First-principles data

compound	case	functional	remark	result
Mg0.6P0.4O1.6/gallium nitride	-	r2SCAN	a learned potential made the glass	mass density of the insulator 2.549 g/cm³; electronic contribution to the insulator's dielectric constant 2.292
Y0.7Al0.3O1.5/gallium nitride	-	dielectric-dependent PBE0	a learned potential made the glass	computed insulator band gap 5.878 eV
cubic magnesium aluminate (100)/cubic ruthenium aluminide (100) interface	-	r2SCAN+rVV10	an idealized interface; this method failed its lab check	inverse areal capacitance of the interface with ions free to relax -0.7 m²/F; relaxed-ion EOT penalty -0.2 Å
crystalline TiVN2/zirconia stack, with 7 O/nm² at the interface	-	r2SCAN	a learned potential made the glass; this method failed its lab check	effective gate work function φ_m,eff 3.866 eV
tetragonal CdZnTe2 (100) [zincblende (110)]/cubic cesium lead fluoride (100) interface	-	r2SCAN+rVV10 with HSE06 band edges	-	valence-band edge of CdZnTe2 above that of CsPbF3 -0.48 eV
tetragonal strontium peroxide (001)/cubic boron nitride (110) interface	-	r2SCAN+rVV10 with HSE06 band edges	-	valence-band edge of SrO2 above that of BN 1.88 eV; conduction-band edge of SrO2 above that of BN 0.79 eV
tetragonal zinc fluoride (101)/tetragonal bismuth oxyselenide (112) interface	-	r2SCAN+rVV10	-	work of interfacial separation 0.39 J/m2; shortest distance across the interface 2.53 Å; interfacial dipole 1.02 eV
cubic SrMg (110)/tetragonal lithium hydroxide (001) interface	-	r2SCAN+rVV10	this method failed a lab check: work of separation	work of interfacial separation 0.40 J/m2
TaB2 on β-Ga2O3(100)	-	r2SCAN	-	γ_int 1.20 J/m2
cubic cadmium sulfide (100)/cubic copper(I) iodide (100) interface, fit 2	-	r2SCAN+rVV10 with HSE06 band edges	not checked against measurements	valence-band edge of CdS above that of CuI -1.56 eV; conduction-band edge of CdS above that of CuI -2.00 eV
palladium diarsenide contact to β-Ga2O3 (001)	-	r2SCAN with HSE06 band edges	this method failed its lab check	electron Schottky barrier 1.42 eV; hole Schottky barrier 2.77 eV
C49-TiSi2(131)/Si(111):Te_Si, interface site	1.3×10¹⁴ per cm²	r2SCAN	an idealized interface; this method failed its lab check	dopant-induced shift of the electron Schottky barrier -0.37 eV